Computed values

intermetallic LaYAl6 (P-6m2, No. 187) | DFT-PBE | energy of formation -0.44 eV/atom
ordered Sn0.5Si4.5C (Cm, No. 8) | PET-OMAD-S (machine-learned potential) | energy of formation 0.35 eV/atom
Bi3SbSe3Te3 (Cm, No. 8), (010) slab, thickness t = 4.2 Å | DFT-PBEsol | mean distance to the nearest neighbour 2.700 Å | distance between the film's outermost nuclei 4.324 Å | shortest distance between two atoms 2.534 Å
ordered Sc0.5In0.5N (R-3m, No. 166) | MACE-MPA-0+D3(BJ) (machine-learned potential) | energy of formation -0.97 eV/atom
rutile-type SiO2, (100) slab, thickness t = 18.9 Å | DFT-PBEsol | mean distance to the nearest neighbour 1.752 Å | distance between the film's outermost nuclei 18.59 Å | shortest distance between two atoms 1.692 Å
Cd2HgSTe2 (Imm2, No. 44) | DFT (LDA) (remark: doubtful: it includes the strain energy of another functional's geometry) | energy of formation -0.33 eV/atom
SnSi2 (I-4m2), (100) surface, 4.1 Å film, hydrogen-capped | DFT-PBEsol | ionization energy 4.81 eV
WMoTe4 (Pmn21), sheet, 2 layers | DFT (LDA) | density of states within about 0.2 eV of the Fermi level 0.222 states/eV per atom
intermetallic AuNiSn, (001) surface slab, film thickness ~12 Å | DFT-PBEsol | work function 4.51 eV
1T-TiSe2, neutral Se_{i}, supercell size: 27 atoms, chemical potential limit: Ti-rich | PBE+D3(BJ) | defect formation energy 4.30 eV
CdHgZn2S4 (P3m1), Sb substituting for Zn (site 2 of 2), 1 in 8 | DFT-r2SCAN | substitution energy 3.54 eV
ZrMoN2 (zirconium molybdenum nitride) (P-6m2, No. 187), (11-20) slab, thickness t = 8.9 Å | DFT-PBEsol | surface energy 1.80 J/m2
matlockite-type BaFCl (P4/nmm, No. 129), (100) slab, thickness t = 11.1 Å | DFT-PBE | calculated band gap 4.90 eV
rock-salt BaO, (110) slab, thickness t = 5.9 Å | HSE06@PBE | calculated band gap 2.30 eV; vs measured: bulk BaO (NaCl structure, Fm-3m): band gap 3.98 eV (2 K, direct, at X)
layered LiNbO2, neutral V_{O}, 32-atom supercell, referenced to the pure elements | SevenNet-l3i5 (machine-learned potential) | defect formation energy 5.42 eV
Hf3Ge2 (hafnium germanide) (P4/mbm, No. 127) | SCAN | density of states within about 0.4 eV of the Fermi level 0.622 states/eV per atom